Simulation summary

HSE06//r2SCAN+rVV10 predicts that H-terminated Si(110) (one H per top Si atom) with 7.2 H per nm² replaced by Br (cell area 1.25 nm²) (remark: a rebuilt layer, which a real surface needn't reach; r2SCAN+rVV10 missed its lab check on level shifts) has a surface-modification-induced change in vacuum level relative to the electrostatic potential at the slab center of 0.89 eV.
RPBE//r2SCAN+rVV10 gives fluorinated rutile SnO2(110), with 4.7 terminal F and 4.7 bridging F per nm², after replacing 1.6 O per nm² by 2 F each (1.29 nm² cell) (remark: a rebuilt layer, which a real surface needn't reach; sensitive to the slab's thickness) a surface-modification-induced change in vacuum level relative to the electrostatic potential at the slab center of -0.38 eV.
r2SCAN+rVV10 predicts that bare InP(110) following hydrogen adsorption, 10.9 × 10¹⁴ cm⁻² H added (cell area 1.47 nm²) (remark: a rebuilt layer, which a real surface needn't reach; this method missed its lab check on level shifts) has a surface-modification-induced change in vacuum level relative to the electrostatic potential at the slab center of 0.19 eV.
HSE06//r2SCAN+rVV10 gives hydroxylated α-Al2O3(0001) with 15.3 bridging OH/nm², after adsorption of 1.5 HCl/nm² (cell area 1.37 nm²) a surface-modification-induced change in vacuum level relative to the electrostatic potential at the slab center of 1.98 eV.
HSE06//r2SCAN+rVV10 predicts that monolayer MoS2 with 2.9 S per nm² replaced by Cl (cell area 1.40 nm²) has a surface-modification-induced change in vacuum level relative to the electrostatic potential at the slab center of -0.12 eV.
r2SCAN+rVV10 predicts that pristine rutile TiO2(110) after adsorption of 1.7 HCl/nm² (cell area 1.15 nm²) (remark: sensitive to the slab's thickness) has a surface-modification-induced change in vacuum level relative to the electrostatic potential at the slab center of 0.22 eV.
rev-vdW-DF2//r2SCAN+rVV10 gives the reconstructed fluorinated wurtzite ZnO(10-10) surface bearing F, after adsorption of 1.5 HF molecules per nm² (cell area 1.34 nm²) (remark: a rebuilt layer, which a real surface needn't reach) a surface-modification-induced change in vacuum level relative to the electrostatic potential at the slab center of -0.27 eV.
rev-vdW-DF2//r2SCAN+rVV10 predicts that initially bare diamond(100), with symmetric dimers (2×1), after adsorbing 4.0 F per nm² (1.01 nm² cell) (remark: r2SCAN+rVV10 missed its lab check on level shifts; r2SCAN+rVV10's magnetism here may be an artefact) has a surface-modification-induced change in vacuum level relative to the electrostatic potential at the slab center of 0.47 eV.